DFT results

Q: What does DFT-HSE06 give for a ruthenium atom occupying an aluminum lattice site (RuAl) in alpha-Al₂O₃ (R3̄c) (charge -2, spin 1/2, about C1 symmetry, nucleus: Al with 6 O at 1.75 to 2.02 Å, 3.53 Å from the atom with the most spin) (remark: this charge is never the stable one)?
A: The quadrupole coupling constant C_Q(²⁷Al) is -8.84 MHz, the EFG asymmetry parameter η is 0.34, the site spin magnetisation (Voronoi-cell integration) is 0.002 electrons and the local p-channel spin population (PAW-sphere projection) is 0.001 electrons.